AlInO3 (R3c) by GGA-PBEsol => energy of formation -2.36 eV per atom
Ta2NbN3 (#174) by LAK (remark: doubtful: it includes the strain energy of another functional's geometry) => energy of formation -1.24 eV per atom
Hf2Zr2N3 (#160) by PET-MAD-S 1.6 (machine-learned potential) => energy of formation -1.68 eV per atom
NaInTe2 (#140) by r²SCAN (remark: doubtful: it includes the strain energy of another functional's geometry) => energy of formation -0.74 eV per atom
Ti3MoN2 (#44) by PET-MAD-S 1.6 (machine-learned potential) => energy of formation -1.25 eV per atom
Hf3C2N (C2/m) by PET-MAD-S 1.6 (machine-learned potential) => energy of formation -1.46 eV per atom
K2SnO3 (potassium metastannate) (#62) by r²SCAN => energy of formation -1.83 eV per atom
Ag4WO4 (#139) by LDA => energy of formation -0.81 eV per atom